RbLiZnF6 [P312, #149], lattice fixed to that of RbLiHgF6 | vdW-DF-C09 | lowest q = 0 optical phonon frequency ν_opt (minus sign if imaginary): 60.89 1/cm